Relaxed structures from a DFT study of N on C's site next to Sn on C's site in C (Fd-3m)

They can include metastable forms, forms that only their symmetry keeps from distorting, and reference structures, such as a clean host or a free molecule. Many lattices were held, and may come from another functional. Learned potentials proposed many of the starting structures, and made any amorphous part.

A supercell with the defect (94 C, 1 N and 1 Sn atoms, net moment 1 μB), relaxed in r2SCAN:
96
Lattice="-7.1196 3.5598 3.5598 -7.1196 -5.3397 1.7799 0 1.7799 8.8994" pbc="T T T"
C -4.004 -2.227 1.325
C -2.229 -0.418 1.312
C -6.694 -4.902 2.217
C -4.95 -3.139 2.176
C -3.097 -1.288 2.184
C -4.89 0.46 2.21
C -1.332 0.458 2.226
C -7.557 -4 3.122
C -5.764 -2.218 3.145
C -7.567 -0.437 3.113
C -3.998 -0.391 3.091
C -5.783 1.336 3.097
C -2.216 1.353 3.107
C -10.236 -3.124 3.984
C -6.668 -3.111 4.022
C -8.459 -1.33 4.003
C -4.914 -1.188 4.018
C -6.693 0.477 3.987
C -3.106 0.481 3.996
C -8.463 2.232 3.997
C -4.906 2.214 3.99
C -11.123 -2.258 4.853
C -7.562 -2.216 4.897
C -9.353 -0.443 4.887
C -5.827 -0.378 4.888
C -2.193 -0.383 4.893
C -7.56 1.336 4.861
C -4.006 1.35 4.89
C -5.828 3.068 4.888
N -4.093 -1.769 5.003
C -10.266 -1.383 5.736
C -8.428 0.463 5.744
C -8.453 -3.104 5.785
C -6.672 -1.331 5.78
C -3.114 -1.177 5.815
C -4.907 0.481 5.793
C -1.319 0.472 5.785
C -6.699 2.211 5.777
C -3.118 2.225 5.786
C -11.325 -0.637 6.493
C -9.196 1.495 6.522
C -7.555 -3.993 6.677
C -9.35 -2.228 6.676
C -5.787 -2.248 6.682
C -7.558 -0.444 6.677
C -3.998 -0.373 6.719
C -5.793 1.346 6.677
C -2.22 1.345 6.681
C -7.547 3.135 6.678
C -12.085 -1.41 7.535
C -8.417 2.272 7.547
C -6.671 -3.123 7.579
C -8.417 -1.381 7.587
C -4.888 -1.332 7.558
C -6.674 0.444 7.564
C -3.12 0.478 7.59
C -4.902 2.224 7.571
C -6.684 3.996 7.564
Sn -10.325 0.447 7.655
C -5.783 -0.449 8.449
C -0.449 1.329 8.448
C -7.546 -2.257 8.452
C -11.124 -2.243 8.455
C -12.923 -0.479 8.466
C -7.554 1.333 8.457
C -4.003 1.346 8.469
C -5.783 3.108 8.46
C -9.159 -0.629 8.659
C -6.684 -1.341 9.332
C -4.897 0.443 9.345
C -6.674 2.221 9.348
C -8.456 -3.124 9.353
C -10.207 -1.401 9.41
C -8.401 0.425 9.406
C -3.113 2.223 9.354
C -12.141 0.275 9.475
C -5.82 -2.224 10.196
C -9.356 1.345 10.229
C -5.776 1.334 10.239
C -7.562 3.119 10.23
C -3.997 3.105 10.231
C -9.341 -2.262 10.273
C -11.128 -0.482 10.26
C -7.52 -0.439 10.279
C -12.009 -1.362 11.145
C -8.446 -1.336 11.142
C -10.244 0.448 11.119
C -8.465 2.234 11.119
C -6.675 4.005 11.12
C -6.651 0.448 11.155
C -12.898 -0.458 12.01
C -9.341 -0.441 12.009
C -11.125 1.336 12.006
C -9.348 3.124 12.014
C -12.022 0.438 12.888
C -10.24 2.225 12.898

A supercell with the defect (94 C, 1 N and 1 Sn atoms, net moment 1 μB), relaxed in HSE06:
96
Lattice="-7.1196 3.5598 3.5598 -7.1196 -5.3397 1.7799 0 1.7799 8.8994" pbc="T T T"
C -4.005 -2.227 1.326
C -2.228 -0.418 1.312
C -6.693 -4.901 2.218
C -4.95 -3.138 2.175
C -3.098 -1.288 2.183
C -4.89 0.46 2.21
C -1.332 0.458 2.226
C -7.557 -4 3.122
C -5.763 -2.217 3.145
C -7.567 -0.437 3.113
C -3.997 -0.391 3.091
C -5.783 1.336 3.097
C -2.216 1.353 3.107
C -10.236 -3.124 3.984
C -6.667 -3.112 4.022
C -8.459 -1.331 4.003
C -4.914 -1.189 4.017
C -6.692 0.477 3.987
C -3.106 0.481 3.996
C -8.463 2.232 3.997
C -4.906 2.215 3.99
C -11.124 -2.258 4.854
C -7.562 -2.216 4.897
C -9.353 -0.443 4.887
C -5.826 -0.378 4.889
C -2.193 -0.383 4.892
C -7.56 1.336 4.861
C -4.006 1.35 4.891
C -5.828 3.068 4.887
N -4.091 -1.769 5.001
C -10.265 -1.383 5.736
C -8.427 0.462 5.744
C -8.452 -3.104 5.785
C -6.672 -1.331 5.78
C -3.114 -1.179 5.815
C -4.907 0.48 5.793
C -1.319 0.472 5.786
C -6.699 2.211 5.777
C -3.117 2.225 5.786
C -11.326 -0.636 6.494
C -9.196 1.496 6.521
C -7.555 -3.993 6.676
C -9.35 -2.227 6.676
C -5.787 -2.247 6.683
C -7.559 -0.444 6.677
C -3.999 -0.374 6.718
C -5.793 1.345 6.677
C -2.221 1.345 6.681
C -7.547 3.135 6.678
C -12.085 -1.41 7.536
C -8.417 2.273 7.548
C -6.671 -3.123 7.579
C -8.417 -1.381 7.586
C -4.888 -1.333 7.558
C -6.674 0.445 7.564
C -3.119 0.478 7.59
C -4.902 2.224 7.571
C -6.684 3.995 7.564
Sn -10.324 0.448 7.655
C -5.784 -0.449 8.449
C -7.546 -2.257 8.453
C -11.125 -2.243 8.456
C -12.924 -0.48 8.465
C -7.555 1.333 8.457
C -4.003 1.346 8.469
C -5.783 3.109 8.46
C -9.16 -0.629 8.659
C -6.684 -1.34 9.332
C -4.898 0.443 9.345
C -6.674 2.221 9.348
C -8.455 -3.123 9.353
C -10.208 -1.402 9.41
C -8.401 0.426 9.406
C -3.114 2.223 9.354
C -12.141 0.274 9.475
C -5.821 -2.225 10.196
C -9.357 1.346 10.228
C -5.776 1.334 10.239
C -7.562 3.119 10.23
C -3.998 3.105 10.231
C -9.341 -2.263 10.274
C -11.127 -0.484 10.261
C -7.521 -0.44 10.279
C -12.009 -1.363 11.146
C -8.446 -1.336 11.141
C -10.244 0.447 11.119
C -8.464 2.234 11.119
C -6.675 4.005 11.12
C -6.651 0.448 11.155
C -12.898 -0.457 12.01
C -9.341 -0.441 12.009
C -11.126 1.336 12.007
C -9.349 3.124 12.014
C -7.569 4.889 12.008
C -12.021 0.439 12.889
C -10.24 2.225 12.898

A supercell with the defect (94 C, 1 N and 1 Sn atoms, net moment 1 μB), relaxed in PBEsol:
96
Lattice="-7.1196 3.5598 3.5598 -7.1196 -5.3397 1.7799 0 1.7799 8.8994" pbc="T T T"
C -4.005 -2.227 1.327
C -2.228 -0.418 1.312
C -6.693 -4.902 2.217
C -4.951 -3.137 2.175
C -3.099 -1.289 2.184
C -4.891 0.459 2.21
C -1.332 0.457 2.226
C -7.556 -4 3.122
C -5.763 -2.219 3.146
C -7.567 -0.437 3.113
C -3.997 -0.394 3.092
C -5.783 1.336 3.097
C -2.216 1.353 3.107
C -10.236 -3.125 3.983
C -6.667 -3.112 4.021
C -8.459 -1.331 4.003
C -4.917 -1.191 4.018
C -6.693 0.477 3.986
C -3.106 0.48 3.996
C -8.463 2.232 3.997
C -4.906 2.214 3.989
C -11.124 -2.259 4.852
C -7.561 -2.216 4.896
C -9.353 -0.444 4.888
C -5.828 -0.377 4.89
C -2.194 -0.385 4.892
C -7.561 1.337 4.861
C -4.006 1.349 4.89
C -5.829 3.067 4.887
N -4.097 -1.77 5.009
C -10.264 -1.384 5.736
C -8.428 0.461 5.744
C -8.452 -3.104 5.785
C -6.673 -1.33 5.78
C -3.114 -1.179 5.818
C -4.907 0.481 5.793
C -1.319 0.472 5.786
C -6.7 2.21 5.777
C -3.117 2.225 5.786
C -11.328 -0.64 6.49
C -9.195 1.497 6.52
C -7.554 -3.993 6.676
C -9.349 -2.227 6.675
C -5.786 -2.245 6.682
C -7.559 -0.444 6.677
C -4 -0.372 6.721
C -5.794 1.346 6.677
C -2.221 1.346 6.681
C -7.547 3.136 6.678
C -12.085 -1.41 7.537
C -8.417 2.272 7.549
C -6.67 -3.124 7.578
C -8.416 -1.381 7.585
C -4.889 -1.331 7.559
C -6.675 0.445 7.564
C -3.119 0.479 7.591
C -4.902 2.224 7.572
C -6.683 3.997 7.565
Sn -10.324 0.444 7.655
C -5.784 -0.448 8.449
C -7.545 -2.258 8.452
C -11.125 -2.242 8.456
C -12.92 -0.477 8.465
C -7.555 1.333 8.457
C -4.004 1.347 8.469
C -5.783 3.109 8.46
C -9.155 -0.633 8.662
C -6.685 -1.34 9.331
C -4.898 0.443 9.345
C -6.675 2.221 9.348
C -8.455 -3.123 9.353
C -10.208 -1.401 9.409
C -8.4 0.427 9.407
C -3.114 2.223 9.355
C -12.136 0.282 9.469
C -5.821 -2.225 10.195
C -9.356 1.345 10.229
C -5.776 1.334 10.239
C -7.562 3.119 10.23
C -3.997 3.105 10.231
C -9.34 -2.263 10.274
C -11.127 -0.48 10.258
C -7.519 -0.44 10.28
C -12.009 -1.361 11.144
C -8.445 -1.337 11.141
C -10.243 0.447 11.119
C -8.465 2.234 11.119
C -6.675 4.005 11.12
C -6.65 0.448 11.156
C -12.897 -0.457 12.01
C -9.341 -0.441 12.009
C -11.125 1.336 12.007
C -9.349 3.124 12.015
C -7.569 4.889 12.008
C -12.021 0.438 12.888
C -10.24 2.225 12.899

A supercell with the defect (94 C, 1 N and 1 Sn atoms, net moment 1 μB), relaxed in RPBE:
96
Lattice="-7.1196 3.5598 3.5598 -7.1196 -5.3397 1.7799 0 1.7799 8.8994" pbc="T T T"
C -4.005 -2.227 1.327
C -2.228 -0.418 1.312
C -6.693 -4.902 2.217
C -4.95 -3.137 2.175
C -3.099 -1.289 2.184
C -4.891 0.459 2.21
C -1.332 0.457 2.226
C -7.556 -4 3.122
C -5.763 -2.218 3.145
C -7.567 -0.437 3.113
C -3.997 -0.393 3.091
C -5.783 1.336 3.097
C -2.215 1.353 3.107
C -10.236 -3.125 3.983
C -6.667 -3.112 4.021
C -8.459 -1.331 4.003
C -4.918 -1.19 4.016
C -6.693 0.477 3.986
C -3.105 0.48 3.996
C -8.463 2.232 3.997
C -4.906 2.214 3.989
C -11.123 -2.259 4.852
C -7.561 -2.216 4.896
C -9.353 -0.444 4.888
C -5.829 -0.377 4.889
C -2.194 -0.385 4.892
C -7.561 1.337 4.861
C -4.006 1.349 4.89
C -5.829 3.067 4.887
N -4.1 -1.77 5.012
C -10.264 -1.384 5.735
C -8.428 0.461 5.745
C -8.452 -3.104 5.785
C -6.673 -1.33 5.78
C -3.112 -1.178 5.819
C -4.907 0.481 5.793
C -1.319 0.472 5.786
C -6.7 2.21 5.777
C -3.117 2.225 5.786
C -11.328 -0.641 6.489
C -9.195 1.497 6.521
C -7.554 -3.993 6.676
C -9.349 -2.227 6.675
C -5.786 -2.245 6.682
C -7.559 -0.444 6.677
C -3.999 -0.372 6.721
C -5.794 1.346 6.677
C -2.22 1.346 6.681
C -7.547 3.136 6.678
C -12.085 -1.411 7.536
C -8.417 2.272 7.549
C -6.67 -3.124 7.578
C -8.416 -1.381 7.584
C -4.889 -1.331 7.559
C -6.675 0.445 7.564
C -3.119 0.479 7.591
C -4.902 2.224 7.572
C -6.683 3.997 7.565
Sn -10.326 0.444 7.657
C -5.784 -0.448 8.449
C -7.545 -2.258 8.452
C -11.124 -2.242 8.456
C -12.921 -0.477 8.464
C -7.555 1.333 8.457
C -4.004 1.347 8.469
C -5.783 3.109 8.46
C -9.154 -0.633 8.662
C -6.684 -1.34 9.331
C -4.898 0.443 9.345
C -6.675 2.221 9.348
C -8.455 -3.123 9.353
C -10.208 -1.402 9.409
C -8.4 0.428 9.406
C -3.114 2.223 9.355
C -12.137 0.28 9.47
C -5.821 -2.225 10.195
C -9.356 1.345 10.229
C -5.776 1.334 10.239
C -7.562 3.119 10.23
C -3.997 3.105 10.231
C -9.34 -2.263 10.274
C -11.127 -0.481 10.258
C -7.519 -0.44 10.28
C -12.009 -1.362 11.144
C -8.445 -1.336 11.141
C -10.243 0.448 11.119
C -8.465 2.234 11.119
C -6.675 4.005 11.12
C -6.65 0.448 11.155
C -12.897 -0.457 12.01
C -9.341 -0.441 12.008
C -11.125 1.336 12.007
C -9.349 3.124 12.015
C -7.569 4.889 12.008
C -12.021 0.438 12.888
C -10.24 2.225 12.899
